r²SCAN shifted to the HSE06 gap run on Sc2(TeO3)3 (scandium tellurite) (space group P2_1/c, monoclinic) finished: static refractive index n(0) = 2.00, electronic contribution to the dielectric constant = 3.99, RI at 589 nm = 2.05, double refraction at long wavelengths = 0.061, double refraction for 589 nm light = 0.067, Abbe's number = 28
r²SCAN shifted to the HSE06 gap run on K2PrZr(PO4)3 (space group P213) (remark: 4f levels left out) finished: static refractive index n(0) = 1.63, electronic contribution to the dielectric constant = 2.66, RI at 589 nm = 1.65, Abbe's number = 55, photon energy hν at the 1 per micron onset of direct absorption = 6.47 eV, calculated energy difference ΔE (absorption onset minus band gap) = 0.03 eV
r²SCAN+rVV10 shifted to the HSE06 gap run on Bi3SnK5 (space group P2_1/c, monoclinic) finished: static refractive index n(0) = 3.18, electronic contribution to the dielectric constant = 10.1, RI at 589 nm = 3.16, double refraction at long wavelengths = 0.044, double refraction for 589 nm light = 0.481, photon energy hν at the 1 per micron onset of direct absorption = 0.66 eV
r²SCAN+rVV10 shifted to the HSE06 gap run on CdC2O2N2H6I2 (space group P-1) finished: static refractive index n(0) = 1.83, electronic contribution to the dielectric constant = 3.34, RI at 589 nm = 1.87, double refraction at long wavelengths = 0.114, double refraction for 589 nm light = 0.124, Abbe's number = 25
r²SCAN shifted to the HSE06 gap run on SnScCuS3 (space group P2_1/m, monoclinic) finished: static refractive index n(0) = 3.06, electronic contribution to the dielectric constant = 9.39, RI at 589 nm = 3.53, double refraction at long wavelengths = 0.278, double refraction for 589 nm light = 0.534, photon energy hν at the 1 per micron onset of direct absorption = 2.25 eV
r²SCAN+U shifted to the HSE06 gap run on NdNiB5O10 (space group P21/c) finished: static refractive index n(0) = 1.76, electronic contribution to the dielectric constant = 3.09, RI at 589 nm = 1.77, double refraction at long wavelengths = 0.043, double refraction for 589 nm light = 0.045, Abbe's number = 68
r²SCAN shifted to the HSE06 gap run on Ge2B2O5 (space group P1) finished: static refractive index n(0) = 1.90, electronic contribution to the dielectric constant = 3.63, RI at 589 nm = 1.95, double refraction at long wavelengths = 0.025, double refraction for 589 nm light = 0.028, Abbe's number = 28
r²SCAN+rVV10 shifted to the HSE06 gap run on GaBa2SbO (space group P2_1/m, monoclinic) finished: static refractive index n(0) = 3.20, electronic contribution to the dielectric constant = 10.2, RI at 589 nm = 3.54, double refraction at long wavelengths = 0.589, double refraction for 589 nm light = 1.379, photon energy hν at the 1 per micron onset of direct absorption = 0.70 eV